Compound  Symmetry  System  Method  Remark  Result  expt.
HfTiO4  P21/m  P substituting for O (next to 1 Ti), 1 in 32  DFT (PBEsol)  -  computed widest gap near the Fermi level 1.359 eV; computed gap between filled and empty levels 0.000 eV  HfTiO4 (orthorhombic, Pbcn): optical gap 3.42 eV (film, annealed, indirect allowed transition, XPS Hf:Ti 0.38:0.62, optical absorption)
2-MnP4  -  (0 1 0) face, 10.8 Å film  DFT (PBE)  doubtful  surface energy 0.86 J/m²  -
CdSiCTe  R3m  -  DFT (LDA)  doubtful: it includes the strain energy of another functional's geometry  energy of formation 0.68 eV per atom  -
ordered AlP0.4As0.6  #8  (0 1 0) face, 4.0 Å film  DFT (PBE)  -  electron affinity 3.68 eV  -
ordered Si0.875Ge0.125  #215  -  DFT (LDA)  -  highest zone-centre vibration of the computed cell 509.3 cm⁻¹; energy of mixing from Ge and Si in the Fd-3m structure 4.659 meV/atom  -
ordered Ga0.5Al0.5N  #31  (1 0 0) face, 6.3 Å film  HSE06@PBE  -  computed band gap 3.44 eV  -
B2 RuAl  Pm-3m  neutral Al vacancy, 32-atom cell, Ru-rich  PET-MAD-S 1.6 (machine-learned potential)  -  defect formation energy 3.28 eV  -
FeCo3  Pm-3m  (111) surface, 8.0 Å film  DFT (r2SCAN)  -  net moment 2.03 μB per atom  -
InGaAl2Sb4  P3m1  neutral In vacancy, 32-atom cell, from the pure elements  DFT (PBE)  doubtful  defect formation energy 1.75 eV  -
CuCo  #12  (1 0 0) face, 20.6 Å film  DFT (PBE)  -  net moment 0.82 μB per atom  -
Ti2BiLiO6  #6  -  hybrid DFT (HSE06)  -  computed widest gap near the Fermi level 4.251 eV; computed gap between filled and empty levels 4.251 eV  -
rutile-type RuO2  -  -  DFT (PBE)  -  density of states within about 0.4 eV of the Fermi level 0.634 states/eV per atom  -
GaAuLi2  #216  (1 1 0) face, 8.7 Å film  optB88-vdW  doubtful: it includes the strain energy of another functional's geometry  surface energy 0.89 J/m²  -
alumotantite (TaAlO4)  -  (0 1 0) face, 11.3 Å film  HSE06@PBE  -  ionization potential 8.36 eV  -
Pt7Au  Fm-3m  -  SevenNet-l3i5 (machine-learned potential)  -  energy of formation 0.03 eV per atom  -
Hf4S5Se3  Cm  sheet, 1 layer  r²SCAN+D3(BJ)  -  ionization potential 6.26 eV  -